PET-OMAD-S (machine-learned potential) gives monoclinic W2V2B3C (Cm, no. 8) a formation energy per atom of -0.5 eV/atom. MS-PBEl predicts that orthorhombic In3Zn3Sc2 (Pmmm, no. 47) (remark: doubtful: it includes the strain energy of another functional's geometry) has a formation energy per atom of -0.3 eV/atom. r²SCAN predicts that monoclinic Sn2SrCs2S4 (C2/m, no. 12) has a formation energy per atom of -1.3 eV/atom. HSE06 gives tetragonal Pd18W2Mg3Li (I4mm, no. 107) a formation energy per atom of -0.4 eV/atom. PET-MAD-S 1.6 (machine-learned potential) gives tetragonal Ag2ScY3 (P4/mmm, no. 123) a formation energy per atom of -0.2 eV/atom. PBEsol predicts that NiCo (P2/m) has a formation energy per atom of 0.0 eV/atom. SevenNet-l3i5 (machine-learned potential) gives tetragonal NiCo3Pd2Fe2Mn4 (I4mm, no. 107) (remark: doubtful: it relaxed to a cell whose proportions differ from the given one's by over 8%) a formation energy per atom of -0.1 eV/atom. optPBE-vdW predicts that MgSc5Cu6 (Immm) (remark: doubtful: it includes the strain energy of another functional's geometry) has a formation energy per atom of -0.3 eV/atom. r²SCAN gives tetragonal Ni2Ru4Sc5Hf (I4/mmm, no. 139) a formation energy per atom of -0.7 eV/atom. r²SCAN gives CdHg2Mg2S4Se (Imm2) a formation energy per atom of -0.8 eV/atom. PBEsol predicts that monoclinic PbCdKCsO4 (P2/m, no. 10) has a formation energy per atom of -1.2 eV/atom. r²SCAN gives monoclinic Al2GaInNP3 (Cm, no. 8) a formation energy per atom of -0.4 eV/atom.